Simulation summary

| compound | symmetry | case | functional | remark | surface formation energy [J/m²] |
|---|---|---|---|---|---|
| WGeSi | Cmcm | (0 1 0) surface plane, thickness t = 16.1 Å | DFT (LDA) | doubtful: it includes the strain energy of another functional's geometry | 2.28 |